DFT results

Calculations on Sr$_{8}$Ni$_{11}$Rh (space group No. 164) with r2SCAN+rVV10 yield a ΔE$_{f}$ of -0.04 eV/atom.